Formula; Space group; System; Method; Remark; Result
Hg2Zn3Se4Te; R3m; (010) surface, 6.3 Å film; MS-B86bl; doubtful: it includes the strain energy of another functional's geometry; γ_surf 0.15 J m⁻²
La4SiP2Se; #2; -; PET-MAD-S 1.6 (machine-learned potential); -; mean atomic volume 28.5 Å^3/atom